Computed values

* YbAg4 (I4/m): r²SCAN compression modulus 78 GPa
* Cs4RbVO4 (I41/a), element: Rb: a learned potential, harmonic, on a structure that the potential relaxed and DFT didn't lowest Γ-point optical phonon frequency from a machine-learned potential (negative if imaginary) 17 1/cm, ML-potential frequency of the top Gamma-point phonon excluding the LO shift 817 1/cm, phonon ω_min over cell-doubling q (ML potential, < 0 if imaginary) -10 1/cm, frequency of the most unstable phonon mode with a machine-learned interatomic potential (negative, or 0 if all modes are stable) -10 1/cm, MLIP maximum phonon frequency 817 1/cm
* Cs2PbClF3 (I4mm): r2SCAN+rVV10 calculated band-gap energy 3.78 eV
* CsGaO2 (C2/c): r²SCAN ion-clamped dielectric constant 2.76, frequency of the lowest Γ-point optical mode 13 1/cm, highest zone-centre vibrational frequency including the LO shift 659 1/cm